Cd1 Li2 Sb1, film, in (110) orientation,, ~7 Å thick, outermost Cd replaced by Tl
functional: MS-B86bl
density of electronic states g(E) within roughly 0.2 eV on either side of the Fermi level: 0.117 states/eV per atom

Ca1 O2 Y2 in #139
functional: hybrid DFT (HSE06)
density of electronic states g(E) within roughly 0.2 eV on either side of the Fermi level: 0.406 states/eV per atom

Ag1 Ti3 in #129, (1 0 0) face, slab thickness = 5.7 Å
functional: DFT (PBEsol)
remark: doubtful: the cells may differ in a second way, such as a distortion that only some of them made, so their differences needn't come from the stated change
density of electronic states g(E) within roughly 0.2 eV on either side of the Fermi level: 1.254 states/eV per atom

Ge1 Si5 Ta3, film, in (001) orientation,, ~13 Å slab cut parallel to the {0001} planes of the hexagonal parent structure
functional: DFT (PBEsol)
density of electronic states g(E) within roughly 0.2 eV on either side of the Fermi level: 0.643 states/eV per atom

Bi1 C2 In1 Nb4 in #187
functional: DFT-LDA
density of electronic states g(E) within roughly 0.2 eV on either side of the Fermi level: 0.484 states/eV per atom

Cu1 La1 Ru1 Y1, film, in (110) orientation,, ~7 Å thick, outermost Cu replaced by Au
functional: DFT (r2SCAN)
density of electronic states g(E) within roughly 0.2 eV on either side of the Fermi level: 0.615 states/eV per atom

Nb1 Ta4 in #87
functional: HISS
density of electronic states g(E) within roughly 0.2 eV on either side of the Fermi level: 0.999 states/eV per atom

Cu3 Ir1 in #194
functional: HISS
density of electronic states g(E) within roughly 0.2 eV on either side of the Fermi level: 0.441 states/eV per atom

Ag3 Au4 La2 in #69, (0 0 1) face, slab thickness = 14.5 Å
functional: DFT (PBEsol)
remark: doubtful
density of electronic states g(E) within roughly 0.2 eV on either side of the Fermi level: 0.521 states/eV per atom

Au1 Nb4 in #12, (0 0 1) face, slab thickness = 10.8 Å
functional: hybrid DFT (HSE06)
density of electronic states g(E) within roughly 0.2 eV on either side of the Fermi level: 0.781 states/eV per atom

C1 Mg2 Rh6 in #225
functional: hybrid DFT (HSE06)
density of electronic states g(E) within roughly 0.2 eV on either side of the Fermi level: 0.538 states/eV per atom

Sc3Pt2Al in Immm, (100) surface, 5.3 Å film
functional: DFT (PBEsol)
density of electronic states g(E) within roughly 0.2 eV on either side of the Fermi level: 0.834 states/eV per atom

SnBiSe3 in P21/m
functional: MS1
density of electronic states g(E) within roughly 0.2 eV on either side of the Fermi level: 0.377 states/eV per atom

Al3 Pt1 in #62, (0 1 0) face, slab thickness = 11.5 Å
functional: DFT (r2SCAN)
density of electronic states g(E) within roughly 0.2 eV on either side of the Fermi level: 0.263 states/eV per atom

Ba6 In1 Mg2 in #69, (1 0 0) face, slab thickness = 9.1 Å
functional: SG4
density of electronic states g(E) within roughly 0.2 eV on either side of the Fermi level: 1.118 states/eV per atom

In1 Ir2 Zr1 in #139, (1 0 0) face, slab thickness = 4.3 Å
functional: HSE12s+SOC
remark: doubtful
density of electronic states g(E) within roughly 0.2 eV on either side of the Fermi level: 0.522 states/eV per atom

Au5 Cu6 Ni1 in #65, (0 1 0) face, slab thickness = 11.7 Å
functional: hybrid DFT (HSE06)
remark: doubtful
density of electronic states g(E) within roughly 0.2 eV on either side of the Fermi level: 0.178 states/eV per atom

SrPtGa3 in Cmcm, (100) surface, 9.4 Å film
functional: r2SCAN+SOC
remark: doubtful
density of electronic states g(E) within roughly 0.2 eV on either side of the Fermi level: 0.385 states/eV per atom

Al4 Ga1 Pt1 in #141, (1 1 0) face, slab thickness = 6.3 Å
functional: DFT (r2SCAN)
density of electronic states g(E) within roughly 0.2 eV on either side of the Fermi level: 0.406 states/eV per atom

Cu5 Pt4 in #139
functional: r2SCAN+SOC
density of electronic states g(E) within roughly 0.2 eV on either side of the Fermi level: 0.671 states/eV per atom

Co2 Ni1 Ru1 in #187
functional: hybrid DFT (HSE06)
remark: doubtful: the cells may be in different spin or electronic states, so their differences needn't come from the stated change
density of electronic states g(E) within roughly 0.2 eV on either side of the Fermi level: 0.489 states/eV per atom
spin polarization near the Fermi level: -48.89 %

PdCo3SiGe3 in Cm
functional: DFT (r2SCAN)
density of electronic states g(E) within roughly 0.2 eV on either side of the Fermi level: 0.531 states/eV per atom

MgRh2Si in Fm-3m
functional: DFT (r2SCAN)
density of electronic states g(E) within roughly 0.2 eV on either side of the Fermi level: 0.301 states/eV per atom
mean carrier speed at the Fermi energy: 4.867 10⁵ m/s

Pt2 Te1 in #194, (0001) face, slab thickness = 13.0 Å
functional: DFT (r2SCAN)
density of electronic states g(E) within roughly 0.2 eV on either side of the Fermi level: 0.334 states/eV per atom

silicon monotelluride in #166
functional: DFT-LDA
density of electronic states g(E) within roughly 0.2 eV on either side of the Fermi level: 0.116 states/eV per atom

Ru1 Si2 Ti2, film, in (100) orientation,, thickness t ≈ 9 Å (ordered-cell indices), Hf substitution at the outermost Ti sites
functional: HISS
density of electronic states g(E) within roughly 0.2 eV on either side of the Fermi level: 0.321 states/eV per atom

LaRu2Ge2 in I4/mmm, (100) surface, 4.3 Å film
functional: DFT-LDA
density of electronic states g(E) within roughly 0.2 eV on either side of the Fermi level: 1.042 states/eV per atom

Cu1 Ge1 Sr1 in #194, (112̄0) face, slab thickness = 6.2 Å
functional: DFT-LDA
density of electronic states g(E) within roughly 0.2 eV on either side of the Fermi level: 0.680 states/eV per atom

Ni3 Rh1 in #221
functional: rVV10
density of electronic states g(E) within roughly 0.2 eV on either side of the Fermi level: 1.718 states/eV per atom
mean carrier speed at the Fermi energy: 2.348 10⁵ m/s
spin polarization near the Fermi level: -51.98 %
largest local spin magnetic moment μ_spin: 0.733 μ_B
magnetocrystalline anisotropy energy (MAE, easy axis positive): 0.000 meV atom⁻¹
Ku: 0.000 MJ/m³

Cu1 Ru2 Ti3 in #123
functional: HSEsol
density of electronic states g(E) within roughly 0.2 eV on either side of the Fermi level: 0.525 states/eV per atom

Nb1 Pt1 S2 Se2 in #6, 2D form, 2-layer-thick film
functional: rVV10
density of electronic states g(E) within roughly 0.2 eV on either side of the Fermi level: 0.583 states/eV per atom

Nb1 Pd1, film, in (100) orientation,, thickness t ≈ 9 Å (ordered-cell indices), V substitution at the outermost Nb sites
functional: v2-sregTM
density of electronic states g(E) within roughly 0.2 eV on either side of the Fermi level: 0.945 states/eV per atom
spin polarization near the Fermi level: 25.60 %
largest local spin magnetic moment μ_spin: 1.011 μ_B